4H-silicon carbide, interstitial Au atom, 4H polytype, charge 0, spin 1/2, about C1 symmetry, nucleus: Au with 3 C at 1.98 to 2.41 Å and 4 Si at 2.15 to 2.58 Å, part of the defect, 2.15 Å from the atom with the most spin | PBEsol on HSE06 geometries (remark: transition-metal guests' couplings missed their lab check; this charge is never the stable one) | isotropic part of the ¹⁹⁷Au hyperfine tensor: -0.64 MHz | dipolar part T of the ¹⁹⁷Au hyperfine coupling (A∥ = a$_{iso}$ + 2T): 1.71 MHz
beta-gallium oxide, substitutional Au impurity at the Ga site, charge -1, spin 1/2, on the Ga site with 6 O at a mean 2.00 Å, about C1 symmetry, nucleus: Au with 5 O at 2.09 to 2.42 Å, part of the defect and with the most spin | PBEsol on HSE06 geometries (remark: transition-metal guests' couplings missed their lab check; the orbital term is left out, and may be large) | isotropic part of the ¹⁹⁷Au hyperfine tensor: -121 MHz | dipolar part T of the ¹⁹⁷Au hyperfine coupling (A∥ = a$_{iso}$ + 2T): -23.7 MHz